First-principles data

When Cd<sub>7</sub>ZnSe<sub>8</sub> (cadmium zinc selenide) (P3m1, No. 156) (+1.2% shear deformation between [11-20] and [0001]) is calculated with r2SCAN, the average distance from each atom to its closest neighbor is 2.617 Å, the minimum distance from Zn to its nearest neighbors is 2.457 Å and the maximum first-shell Zn–neighbour separation r<sub>max</sub> is 2.574 Å.

When unstrained HfC (Fm-3m) is measured, the density is 12.6 g/cm³ (theoretical density). We ran PBEsol on rock-salt HfC (Fm-3m) (-0.5% biaxial strain in the (110) plane) and found that its density is 13.05 g/cm3, its average distance from each atom to its closest neighbor is 2.291 Å, its minimum distance from C to its nearest neighbors is 2.291 Å, its maximum first-shell C–neighbour separation r<sub>max</sub> is 2.300 Å and its strain perpendicular to the (110) plane is 0.272 %.

When AsBrHg2 (R3m) is calculated with PBEsol, the formation energy per atom is -0.15 eV/atom.

When La<sub>2</sub>TiRuO<sub>6</sub> (lanthanum titanium ruthenium oxide) (P4/mmm, No. 123) (at 2 gigapascals) is calculated with r2SCAN, the V/N is 12.2 Å³ per atom.

We ran PET-OMat-S (machine-learned potential) on Ti<sub>2</sub>NbN<sub>3</sub> (titanium niobium nitride) (P-3m1, No. 164) ((0001) biaxial strain, ε<sub>∥</sub> = +2.4%, ε<sub>⊥</sub> = 0) and found that its E<sub>strain</sub> is 20.07 meV atom⁻¹ and its mean in-plane normal stress in the tension-positive convention is 12.71 GPa.

We ran r2SCAN on orthorhombic Ca2Si (Pnma) (+1.8% shear strain between [100] and [010]) and found that its E<sub>strain</sub> is 0.990 meV atom⁻¹ and its tangential stress is 0.639 GPa.

We ran PBEsol on InSn2NbO6 (P4/mmm) (remark: without LO-TO splitting) and found that its highest phonon wavenumber at q = 0 (without LO–TO splitting) is 758 1/cm.

We ran AM05 on NbSiCSn (P3m1, No. 156) (remark: doubtful) and found that its mean Fermi velocity ⟨v<sub>F</sub>⟩ is 2.879 10⁵ m/s.